DFT results

Within DFT (r2SCAN), gruzdevite (Cu6Hg3Sb4S12) is found to have a volume of 21.8 Å³ per atom.
Within DFT (r2SCAN), In1 Se1 Th1 [P4/nmm, No. 129] is found to have an energy of formation of -1.25 eV per atom.